Simulation summary

Q: What does r²SCAN give for C_O in alpha-quartz SiO2 [P3221, trigonal] (q = +2) (remark: such values missed their lab check)?
A: The initial-state O 1s core-level binding energy shift relative to the pristine crystal for an atom 1.6 Å from the defect center is 4.79 eV, the initial-state O 1s core-level binding energy shift relative to the pristine crystal for an atom 1.8 Å from the defect center is 2.32 eV, the initial-state O 1s core-level binding energy shift relative to the pristine crystal for an atom 2.0 Å from the defect center is 2.26 eV, the initial-state O 1s core-level binding energy shift relative to the pristine crystal for an atom 2.7 Å from the defect center is 4.35 eV, the initial-state O 1s core-level binding energy shift relative to the pristine crystal for an atom 3.2 Å from the defect center is 1.96 eV and the initial-state O 1s core-level binding energy shift relative to the pristine crystal for an atom 3.4 Å from the defect center is 1.82 eV.

Q: What does rev-vdW-DF2 give for the band of the Si-Ge stretch of GeH3 bonded to Si (mixed with the motion of the slab's own bonds; one mode per cell) at the reacting site after the step GeH4(g) → GeH3* + H* (at two neighbouring top atoms (bare Si and bare Si)) on otherwise H-terminated Si(111) (1.2 nm² surface cell) (remark: the product may have lower forms; less sure, as it couples to atoms that were held)?
A: The wave number (harmonic) is 391 cm⁻¹.

Task: estimate the B2GP-PLYP-D3(BJ)//ωB97X-D3(BJ) result for the gas-phase dissociation TaCl4(NHtBu) → TaCl4 + NHtBu (remark: not checked against measurements).
Answer: bond dissociation energy at 0 K 3.66 eV

Task: estimate the r2SCAN+rVV10 result for a short-circuited Al(111)/Hf0.5Zr0.5O2(001)/Al(111) capacitor with a polar Pca2_1 film (ferroelectric: ordered alloy, 8 cation layers, single domain, electrodes: FCC Al strained to the ferroelectric, interfaces: abrupt, polarization reference: cubic fluorite) (remark: the same calculation in HSE06 missed its lab check; the electrode is strained by up to 6.9%).
Answer: electron barrier Φe at the interface with negative bound polarization charge 1.48 eV, Schottky barrier for electrons ΦBn (P toward the contact) 1.50 eV, p-type Schottky barrier with polarisation pointing away from the interface 3.11 eV and hole barrier height for polarization directed toward the interface 3.09 eV

Task: estimate the transition-state theory on PBE0-D3(BJ) result for the gas-phase reaction InMe2(iPr) → InHMe2 + propene (remark: not checked against measurements).
Answer: decadic logarithm of k∞ in s⁻¹ at a temperature of 200 °C -4.1, decadic logarithm of k∞ in s⁻¹ at a temperature of 300 °C -1.2 and decadic logarithm of k∞ in s⁻¹ at a temperature of 400 °C 0.8

Task: estimate the LAK + Boltzmann transport with a constant relaxation time result for Ba5Ga5Pb intermetallic [P-6m2, hexagonal] (r²SCAN geometry) (remark: the same calculation in r2SCAN missed its lab check on Hall coefficients for a constant mean free path; may not be converged).
Answer: ordinary Hall coefficient R0 at 295 K in a weak field parallel to a (negative for electron-like carriers) 8.15 ×10⁻¹⁰ m³/C, ordinary weak-field Hall coefficient at 295 K with the field along the c axis (negative for electron-like carriers) -8.72 ×10⁻¹⁰ m³/C and direction-averaged ordinary low-field Hall coefficient RH at 295 K (negative for electrons) 2.53 ×10⁻¹⁰ m³/C

Task: estimate the HSE06+rVV10 on r2SCAN+rVV10 geometries result for one Ru atom on substrate-free monolayer 1H-WSe2 with a W-centred vacancy including three of its first-shell Se atoms (cut from the top face) (remark: the same calculation in r2SCAN+rVV10 missed its lab check).
Answer: binding energy at the most stable site, relative to the free atom (positive = bound) 6.58 eV, energy of the transition state for crossing the sheet, with the free atom as zero -5.66 eV, ΔE at the most stable site, relative to an adatom on the defect-free sheet -4.63 eV and transition-state energy for passing through the sheet, relative to an adatom on the pristine sheet -3.71 eV

Task: estimate the rev-vdW-DF2 result for the bimolecular surface reaction of RuCl4 and AlH3 adsorbates to AlH3Cl and RuCl3 adsorbates on the (0001) face of ruthenium (remark: this method missed its lab check; the saddle is only one stage's, and another may be higher; DFT didn't follow the whole path).
Answer: barrier height from the separately adsorbed reactants 0.40 eV

Q: What does r²SCAN give for an O atom (bonded to 2 In and 1 Ga; 3.80 Å from the defect) at an O vacancy holding one H (charge +1; as H on metal; the missing O was bonded to 2 In, 1 Ga and 1 Zn; nearest metals Ga at 1.8 Å, In at 2.1 Å, Zn at 2.5 Å, In at 2.5 Å and In at 3.6 Å) in a-InGaZnO (In:Ga:Zn = 2:3:1) (remark: such values missed their lab check; a learned potential made the glass)?
A: The ¹⁷O quadrupole coupling C_Q (eQV_zz/h) is 5.20 MHz and the EFG asymmetry parameter η is 0.28.

Q: What does CCSD(T)//ωB97X-D3(BJ) give for the gas-phase ion-pair formation e⁻ + HfCpH → HfH⁺ + Cp⁻ + e⁻ (remark: not checked against measurements; a ground state's spin is unsure; a structure keeps a stray imaginary mode)?
A: The thermochemical threshold Eth(0 K) is 9.55 eV.

Q: What does r²SCAN give for an In atom (bonded to 6 O; 2.71 Å from the defect) at interstitial H (charge +1; as a hydroxyl; nearest metals Zn at 2.4 Å, Zn at 2.4 Å, In at 2.7 Å, In at 2.7 Å and In at 2.7 Å) in low-density amorphous InGaZnO4 (5.24 g/cm³) (remark: not checked against measurements; a learned potential made the glass; without the cell's charged background, about 0.2 eV higher per unit of positive charge; with the core hole its sign may differ)?
A: The In 1s binding energy shift in the initial-state approximation, relative to the In mean in the pristine film is -0.19 eV and the defect-induced initial-state shift in the In 1s binding energy of the same atom is 0.18 eV.

Q: What does ωB97X-D3(BJ) give for gaseous OCH3 (name: methoxy radical)?
A: The length of the shortest C-H bond is 1.099 Å, the maximum C–H bond length is 1.107 Å and the C–O distance is 1.367 Å.

Q: What does optB86b-vdW on r2SCAN geometries give for Ru_Cu in CuAl2 intermetallic [I4/mcm, tetragonal] (chemical-potential range limited by precipitation of the pure elements or by vacancies forming spontaneously, without other compounds as competing phases) (remark: not checked against measurements)?
A: The E_sol(Ru), Cu-rich, μ_Ru = E_bulk(Ru) is -0.79 eV and the E_sol(Ru), Al-rich, μ_Ru = E_bulk(Ru) is -1.27 eV.

Task: estimate the r2SCAN+rVV10 result for an inhibitor layer of aniline (bound by aniline → C6H6N* + ½ H2) on Cu(110) (clean surface) (surface cell area 1.08 nm²) (remark: this method missed its lab check on layers' densities and losses).
Answer: reaction energy per newly adsorbed molecule as the surface density rises from 0 to 0.9 molecules/nm² -1.42 eV, reaction energy per newly adsorbed molecule as the surface density rises from 0.9 to 1.9 molecules/nm² -1.25 eV, reaction energy per newly adsorbed molecule as the surface density rises from 1.9 to 2.8 molecules/nm² -0.94 eV, reaction energy per newly adsorbed molecule as the surface density rises from 2.8 to 3.7 molecules/nm² -1.16 eV and reaction energy per newly adsorbed molecule as the surface density rises from 3.7 to 4.6 molecules/nm² -0.16 eV

Task: estimate the PBEsol on rescaled r2SCAN geometries result for a freestanding (0001) thin film (t = 0.65 nm) of Os [P63/mmc, hexagonal] (number of atomic layers N = 3) (remark: not checked against measurements).
Answer: energy per atom relative to the bulk crystal at 0 K 0.870 eV per atom and energy relative to bulk, normalised to the nominal surface area (T = 0 K) 3.24 J m-2

Task: estimate the PBEsol on rescaled r2SCAN geometries (VASP) result for C on Si's site at the stacking fault (4,1) on (0001) in SiC [P63mc] (4H polytype, Zhdanov numbers counted towards the Si face, charge 0, relative to its cubic site in the bulk) (remark: not checked against measurements).
Answer: segregation energy in a cubic-stacked layer 0.3 Å from the fault centre towards the cation face 0.022 eV, segregation energy E_seg (negative if favorable) in locally cubic stacking, 2.2 Å from the fault center on the anion-face side 0.018 eV and segregation energy E_seg (negative if favorable) in locally cubic stacking, 4.7 Å from the fault center on the anion-face side -0.012 eV

Task: estimate the scalar-relativistic LDA result for the Be–Re pair (neutral atoms, isolated) (energies in the center-of-mass system, collision at zero impact parameter, lowest state found) (remark: not checked against measurements; lacks spin-orbit coupling, which matters here).
Answer: minimum interatomic separation R_min in a collision at 1 eV 1.553 Å, minimum interatomic separation R_min in a collision at 3 eV 1.449 Å, minimum interatomic separation R_min in a collision at 10 eV 1.248 Å, minimum interatomic separation R_min in a collision at 30 eV 1.027 Å and minimum interatomic separation R_min in a collision at 100 eV 0.786 Å

Task: estimate the PBEsol ΔSCF on r2SCAN+rVV10 geometries result for a Ni atom (bonded to 4 C, and to Al and 2 Ru of the surface) of intact adsorbed NiCp2 on bare RuAl(110) surface (adsorbed at a surface density of 1.00 × 10¹⁴ per cm²) (remark: its lab check passed, but had no case like this; partly dissociated, with a bond stretched by over 18%; its calibration, in a metal, may not carry over; less sure for a transition metal in a compound).
Answer: BE(Ni 2p3/2) relative to the Fermi edge with single-line experimental calibration 852.41 eV

Task: estimate the B3LYP-D4/C-PCM with 12 explicit outer waters result for aqueous [Hf(OH)5(H2O)]⁻ (octahedral, singlet).
Answer: average Hf–O(hydroxide) bond length 2.091 Å, average Hf–O distance to the coordinated water molecules 2.339 Å, ⟨nHB⟩ donated to outer-shell waters 5.7 and mean count of accepted hydrogen bonds from outer-sphere water 8.3

Task: estimate the HISS result for oxygen-vacancy–fluorine complex near the interface of an amorphous Al2O3 film on amorphous In3GaZn2O8 (1.3 Å from interface 1 on the amorphous Al2O3 side) (remark: one site in one model; shallow levels aren't counted).
Answer: Fermi-level-independent charge state in the band gap of amorphous In3GaZn2O8 1 e

Q: What does ωB97M-V//ωB97X-D3(BJ) give for gaseous VO2F (name: fluorodioxovanadium) (remark: not checked against measurements; unsure, as CCSD(T) disagrees)?
A: The vertical electron affinity is 2.60 eV.

Q: What does GGA-PBEsol give for a single Pt adatom on a pseudomorphic monolayer Pt film on W(110) (remark: not checked against measurements; the added element's arrangement is assumed)?
A: The activation energy for adatom hopping along the easiest direction is 0.445 eV.

Q: What does LAK on r2SCAN geometries give for an O atom (bonded to 3 Ga at 1.84 to 2.07 Å) in amorphous In-Ga oxide (In:Ga = 1:1) (defect-free, quenched sample 1) (remark: such values missed their lab check; a learned potential made the glass)?
A: The ¹⁷O quadrupole coupling C_Q (eQV_zz/h) is 4.37 MHz.

Task: estimate the GGA-PBEsol result for ZrRhGa intermetallic [P-62m, hexagonal] (r²SCAN geometry).
Answer: ρλ along the a axis at constant λ 26.5 ×10⁻¹⁶ Ω m², ρλ along the c axis at constant λ 11.1 ×10⁻¹⁶ Ω m² and ρ×λ figure of merit (constant mean free path, from the isotropic average of the conductivity tensor) 18.1 ×10⁻¹⁶ Ω m²

Task: estimate the r2SCAN+rVV10 result for a C atom (in C4F4; bonded to 2 F and C, and to Mo of the surface) of reacted hexafluorobutadiene (split into C4F4 (on Mo) and 2 × F (on Mo)) on bare Mo(110) slab (adsorbed at a surface density of 0.89 × 10¹⁴ per cm²) (remark: other products may be lower).
Answer: shortest C–F bond length 1.34 Å, longest C–F bond length 1.51 Å, bonded C–C distance 1.46 Å, adsorbate–substrate bond distance d(C–Mo) 2.16 Å and vertical distance above the highest heavy atom of the adsorbate-free surface 2.0 Å

Task: estimate the r²SCAN result for a Ga atom (with a share of the trapped electrons; neighbours O at 1.91, 1.95, 1.95 and 2.03 Å; nearest metal Ga at 2.77 Å; 1.9 Å from the defect) at an O vacancy (charge 0; the missing O was bonded to 2 In and 2 Ga; nearest metals Ga at 1.5 Å, Ga at 1.9 Å, In at 2.4 Å, In at 2.5 Å and Zn at 3.5 Å) in a-InGaZnO (In:Ga:Zn = 4:2:3) (remark: such values missed their lab check; a learned potential made the glass; it may ionize in a larger cell).
Answer: ⁷¹Ga NMR quadrupolar coupling parameter C_Q -10.0 MHz and EFG asymmetry parameter η 0.24

Q: What does optB88-vdW//rev-vdW-DF2 give for cyclo[CH(SiI)CHCHCHCH] adsorbed on Sc/Si-terminated ScSi(010) (axes c < a < b) (remark: the same calculation in rev-vdW-DF2 missed its lab check; some starts fell apart, so it may be short-lived)?
A: The formation energy ΔEf with respect to gaseous HI, SiH4, CH4 and H2 is 3.61 eV.

Q: What does r2SCAN-D4//ωB97X-D3(BJ) give for the gas-phase EI fragmentation pathway AlH(OSiH3) + e⁻ → Al(OSiH3) + H⁺ + 2e⁻ (remark: not checked against measurements)?
A: The thermochemical threshold Eth(0 K) is 15.27 eV.

Task: estimate the r2SCAN+rVV10 result for the etch step *Hf + *OH + HF(g) → *Hf-F + H2O(g) (HF turning OH into H2O) on (-111) surface of hydroxylated monoclinic HfO2, 2.3 bridging and 2.3 terminal OH/nm² (1.31 nm² supercell).
Answer: d_Hf-F (new bond, product) 2.13 Å

Task: estimate the r²SCAN result for Al at the Ir(111)/TiN(111) coincidence interface with N-terminated TiN (on the most open Ir position, 1 solute per 1.02 nm², 16:13 surface-cell ratio, 13.9° in-plane rotation, TiN under 0.8% and 0.8% strain) (remark: not checked against measurements; an idealized interface, with no sites tried inside the TiN).
Answer: segregation energy relative to a substitutional site in bulk Ir (negative = favorable segregation) -0.12 eV

Q: What does LDA give for polar orthorhombic (Pca21) ZrO2 with N on 3.12% of the anion sites and compensating vacancies on 1.56% of the O sites (stress-free, Zr32O61N2 cell, single domain, axis 1 the long one and 3 along the polarization as counted from fluorite) (remark: not checked against measurements)?
A: The C11 is 398 GPa, the C22 is 392 GPa, the C33 is 389 GPa, the C23 is 139 GPa, the C13 is 132 GPa and the C12 is 167 GPa.

Q: What does LAK on r2SCAN geometries give for an O atom (bonded to 1 In, 1 Ga and 2 Zn; 3.20 Å from the defect) at an O vacancy holding one H (charge -1; as H on metal; the missing O was bonded to 1 In, 1 Ga and 1 Zn; nearest metals Ga at 2.1 Å, Zn at 2.3 Å, Zn at 3.1 Å, In at 3.4 Å and Zn at 3.5 Å) in a-InGaZnO (In:Ga:Zn = 1:3:6) (remark: such values missed their lab check; a learned potential made the glass; it may ionize in a larger cell; metals trap two of the electrons, and in HSE06 such forms are almost never as stable as charge +1)?
A: The ¹⁷O quadrupole coupling C_Q (eQV_zz/h) is 4.08 MHz.